Simulation summary

1. α-Al2O3 [R-3c], La-Cl pair (La_{Al}–Cl_{O}), charge 0, spin 1/2, about C1 symmetry, nucleus: La with 8 O at 2.16 to 2.81 Å and 1 Cl at 2.61 Å, part of the defect and with the most spin: DD-PBE0 on HSE06 geometries (remark: this charge is never the stable one; the isotropic part lacks core polarization) A_iso(¹³⁹La) 27.5 MHz, ¹³⁹La dipolar hyperfine term A_dip (A∥ = A_iso + 2A_dip) 23.2 MHz
2. monoclinic ZrO2, Y-Nb pair (Y_{Zr}–Nb_{Zr}), in its lowest form at each charge: HSE06 hybrid DFT (remark: the supercell may bias an open shell's anisotropy; not checked against measurements) ε(+1/0) − E_VBM at ΔV/V = -1.5% (hydrostatic) 0.358 eV, ε(+1/0) − E_VBM at ΔV/V = +1.5% (hydrostatic) 0.378 eV, (+1/0) charge transition level above the VBM at -2% biaxial strain in the (001) plane 0.386 eV, (+1/0) charge transition level above the VBM at +2% biaxial strain in the (001) plane 0.390 eV, defect level E(+1/0) − Ev, uniaxially stressed along [100] to -1% strain 0.366 eV, defect level E(+1/0) − Ev, uniaxially stressed along [100] to +1% strain 0.356 eV
3. amorphous Ga-Zn oxide (Ga:Zn = 1:2), O atom (bonded to 4 Zn; 4.00 Å from the defect) at interstitial H (charge -1; as a hydroxyl; nearest metals Zn at 2.2 Å, Zn at 2.4 Å, Zn at 2.4 Å, Zn at 2.4 Å and Zn at 2.7 Å): r2SCAN meta-GGA (remark: such values missed their lab check; a learned potential made the glass; metals trap two of the electrons, and in HSE06 such forms are almost never as stable as charge +1; includes a lasting rearrangement of the glass) ¹⁷O QCC (C_Q) 3.66 MHz, electric-field-gradient (EFG) asymmetry η 0.27
4. β-Ga2O3 [C2/m], Zr on Ga's site next to a vacancy of Ga, on the Ga site with 4 O neighbours at a mean 1.84 Å and the Ga site with 6 O neighbours at a mean 2.00 Å, net spin 1 μB at charge -1 and 0 μB at charge -2, in a metastable form at charge -1 and -2: HISS (remark: one charge is never the lowest (negative U); the host also self-traps holes; from an extrapolated curve; such barriers missed their lab check, and real ones can be far lower) hole capture barrier Eb (classical, CCD, initial charge state q = -2) 0.40 eV
5. amorphous indium gallium zinc oxide with an atomic ratio of In:Ga:Zn = 10:1:1, In atom (bonded to 5 O; to 6 O without the defect; 2.32 Å from the defect) at an O vacancy holding two H (charge +2; as one H on metal and a hydroxyl; the missing O was bonded to 2 In and 1 Ga; nearest metals Ga at 1.8 Å, In at 2.0 Å, In at 2.3 Å, In at 3.2 Å and In at 3.5 Å): r2SCAN meta-GGA (remark: not checked against measurements; a learned potential made the glass; without the cell's charged background, about 0.2 eV higher per unit of positive charge; with the core hole its sign may differ) initial-state In 1s core-level shift (CLS) from the mean In binding energy in the defect-free film 0.48 eV, initial-state In 1s core-level shift (CLS) from the same atom's binding energy in the pristine structure 0.43 eV
6. Si2N2O [Cmc21], Cr on Si's site, net spin 3 μB at charge -1 and 4 μB at charge -2: HISS offset ΔQ of the potential energy curve minima for charge states -1 and -2 1.66 amu^½ Å, maximum displacement of any atom between the q = -1 and q = -2 geometries 0.18 Å
7. Hf0.5Zr0.5O2 (polar orthorhombic Pca2₁) doped with Ba on 3.12% of the cation sublattice and charge-balanced by vacancies on 1.56% of O sites, (001) film at +1% biaxial strain, one quasi-random Zr16Hf15BaO63 cell, lowest unconstrained path found for polarization reversal in 32 formula units: r2SCAN meta-GGA (remark: not checked against measurements; the path passes a structure below both polar states) transition-state energy for polarization switching, relative to the initial polar state 29.7 meV per formula unit
8. amorphous In-Ga-Zn oxide (In:Ga:Zn = 1:2:1), Zn atom (bonded to 5 O; 3.62 Å from the defect) at an O vacancy (charge 0; the missing O was bonded to 1 In and 2 Ga; nearest metals Ga at 1.6 Å, Ga at 1.6 Å, In at 2.9 Å, Ga at 3.1 Å and Zn at 3.1 Å): r2SCAN meta-GGA (remark: not checked against measurements; a learned potential made the glass; with the core hole its sign may differ) initial-state Zn 1s core-level shift (CLS) from the mean Zn binding energy in the defect-free film -0.57 eV, initial-state Zn 1s core-level shift (CLS) from the same atom's binding energy in the pristine structure -0.27 eV
9. gallium interstitial in amorphous Ti47N33O20, relaxed from the largest voids, mean over sites: PBEsol on r2SCAN geometries (remark: the same calculation in r2SCAN missed its lab check; a learned potential made the glass; the glass settled further at some sites; some hops end in hardly any well; single hops understate the barrier to diffusion) energy barrier of the most facile single hop 1.02 eV, E_sol(TS) of the lowest-barrier hop, ref. bulk Ga 2.24 eV
10. GaN (wurtzite), Ca content 16.7% and Zr content 16.7% of cation sites, (0001) film at +2% biaxial strain, one quasi-random Ga32Ca8Zr8N48 cell: r2SCAN+rVV10 (remark: not checked against measurements) stiffened longitudinal acoustic velocity along c 6.42 km/s
11. wurtzite GaN [P63mc], Li on Ga's site next to interstitial F, net spin 1 μB at charge 0 and 0 μB at charge -1: HISS (remark: the same atoms are lower as another defect; this method missed its lab check) charge-state transition level (−/0) referenced to the VBM 1.47 eV, charge-state transition level (−/0) under the CBM 2.59 eV
12. amorphous indium gallium zinc oxide with an atomic ratio of In:Ga:Zn = 3:1:1, O atom (bonded to 2 In and 1 Ga at 1.85 to 2.12 Å), defect-free, quenched sample 6: HSE06 on r2SCAN geometries (remark: such values missed their lab check; a learned potential made the glass) ¹⁷O QCC (C_Q) 5.45 MHz